DFT results

compound, symmetry, lab value, theory, remark, calculated band gap [eV]
TaCrEu2O6, Pn-3, -, r²SCAN+U, -, 0.0
Ba3GeWO8, R3m, -, an optimally tuned hybrid with spin-orbit coupling, -, 6.0
Cs2Te5, Cmcm, -, HSE06, -, 0.9
ZnCu2SiSe4, Pmn2_1, "band gap 2.2 eV (wurtz-stannite, indirect, E parallel to c, extrapolated to 0 K)", HSEsol, -, 1.7
NaBaVO4, P3m1, -, HSE06, -, 5.3
VO, Amm2, -, r²SCAN+U+rVV10, -, 2.4
SnHf2O6, P2_1/c, -, r²SCANh, -, 4.9
olivine-type Mg2SiS4, -, -, r²SCANh, -, 4.1
AgNaTe, F-43m, -, HSE06, -, 1.4
ThAcPS3, P2_1/m, -, HSE06, -, 0.7
rutile PdF2, -, -, PBE0, -, 4.0
PdMo2B3, Cmcm, -, r²SCAN, -, 0.0
CaLiGeSe3, P-31m, -, HSEsol, -, 2.6
OsRuHfSi, F-43m, -, HSE06, -, 1.3
PrRbSe2, R-3m, -, GW (G0W0 from r²SCAN), 4f levels left out, 3.5
EuO3H3, P6_3/m, -, r²SCAN, -, 0.4